First-principles data

optB88-vdW//r²SCAN+rVV10 predicts that the reaction O-H* + MoO2Cl2 → O-MoO2Cl* + HCl at a full inhibitor layer of benzotriazole (bound by benzotriazole + OH* → C6H4N3* + H2O; 2.1 per nm²), less one molecule per cell, on a-SiO2 (4.1 OH/nm²) (in-plane cell area 1.45 nm²) (remark: not checked against measurements; one patch of a glass that a learned potential made; the reference layer relaxed to a lower form; the slab has a lower form) has a ΔE‡ relative to the separated reactants of 0.18 eV, an activation barrier from the adsorbed state of 0.98 eV, a ΔE_r for forming the adsorbed products from the non-interacting reactants of -0.19 eV and an E(separated products) − E(separated reactants) of 0.20 eV. optB88-vdW//r²SCAN+rVV10 gives the reaction Hf(NMe2)4 → C8H23HfN4* + H* (by C-H scission; Hf(NMe2)4 = tetrakis(dimethylamido)hafnium) at a full inhibitor layer of HCOOH (bound by HCOOH → CHO2* + ½ H2; 7.4 per nm²) on pristine W(110) (in-plane cell area 1.48 nm²) (remark: not checked against measurements; the inhibitors move aside, over an unknown barrier) a ΔE‡ relative to the separated reactants of -0.03 eV, an activation barrier from the adsorbed state of 1.26 eV, a TS energy on the inhibited surface relative to that on the uninhibited surface, each at its best site of 2.90 eV and a ΔE_r for forming the adsorbed products from the non-interacting reactants of -1.01 eV. r²SCAN+rVV10 predicts that the reaction Ru(EtCp)2 → C14H17Ru* + H* (by C-H scission; Ru(EtCp)2 = bis(ethylcyclopentadienyl)ruthenium) at a full inhibitor layer of butanethiol (bound by BuSH → C4H9S* + ½ H2; 5.7 per nm²) on pristine Ru(0001) (in-plane cell area 1.57 nm²) (remark: not checked against measurements; a structure isn't fully relaxed; from a constrained structure, not a true saddle) has a ΔE‡ relative to the separated reactants of 4.67 eV, an activation barrier from the adsorbed state of 5.24 eV and a TS energy on the inhibited surface relative to that on the uninhibited surface, each at its best site of 6.96 eV. r²SCAN+rVV10 gives the reaction Mo(C6H6)2 → Mo(C6H6)* + C6H6 at a full inhibitor layer of acetic acid (bound by AcOH + OH* → C2H3O2* + H2O; 5.4 per nm²), less one molecule per cell, on a-Al2O3 (7.2 OH/nm²) (in-plane cell area 1.11 nm²) (remark: not checked against measurements; a lower path may exist; a structure isn't fully relaxed; an unconfirmed saddle; one patch of a glass that a learned potential made; the reference layer relaxed to a lower form; the slab has a lower form) a ΔE‡ relative to the separated reactants of 0.93 eV and a TS energy on the inhibited surface relative to that on the uninhibited surface, each at its best site of 0.02 eV. rev-vdW-DF2//r²SCAN+rVV10 gives the reaction N-H* + MoO2Cl2 → N-MoO2Cl* + HCl at a full inhibitor layer of dichlorodimethylsilane (bound by SiMe2Cl2 + H* → SiC2H6Cl* + HCl; 2.6 per nm²), less one molecule per cell, on a-Si3N4 slab terminated by NH2 (4.3 nm⁻²) and NH (4.3 nm⁻²) (in-plane cell area 1.16 nm²) (remark: not checked against measurements; from a constrained structure, not a true saddle; its edge-sharing tetrahedra may be unusually reactive; one patch of a glass that a learned potential made; the products lie above the transition state; the slab has a lower form) a ΔE‡ relative to the separated reactants of -0.40 eV.